Computed values

r²SCAN-D4//ωB97X-D3(BJ) predicts that the gas-phase dissociative electron attachment e⁻ + SiF3(Me-amd) → SiF2(Me-amd)⁻ (rearranged) + F (Me-amd: N,N'-dimethylacetamidinato) (remark: not checked against measurements) has a 0 K thermochemical threshold energy of 5.35 eV.

r²SCAN-D4//ωB97X-D3(BJ) gives the gas-phase dissociative electron attachment e⁻ + TaCl4(OtBu) → TaCl4 + OtBu⁻ (remark: not checked against measurements) a 0 K thermochemical threshold energy of 2.52 eV.

transition-state theory on optB88-vdW//r²SCAN+rVV10 gives HfCl4 adsorbed on a full inhibitor layer of bis(dimethylamino)dimethylsilane (bound by SiMe2(NMe2)2 + H* → SiC4H12N* + C2H7N; 2.0 per nm²) on β-Si3N4(0001) surface terminated with 6.0 OH nm⁻² and 6.0 NH nm⁻² (simulation cell cross-section 1.50 nm²) (remark: not checked against measurements; the slab has a lower form; with estimated vibrations) an Arrhenius activation energy of molecular desorption at 250 °C of 0.85 eV, a log10(k_des/s⁻¹) for molecular desorption at 150 °C of 7.9, a log10(k_des/s⁻¹) for molecular desorption at 250 °C of 9.9 and a log10(k_des/s⁻¹) for molecular desorption at 350 °C of 11.2.

PBEsol on HSE06 geometries predicts that Al on Ga's site next to interstitial N in wurtzite GaN (space group P63mc) (charge +1, spin 1, about Cs symmetry, nucleus: Ga with 4 N at 1.96 Å, 2.92 Å from the atom with the most spin) has a ⁶⁹Ga nuclear quadrupole coupling eQV_zz/h of 2.50 MHz and an atomic spin population (Voronoi partitioning) of 0.003 electrons.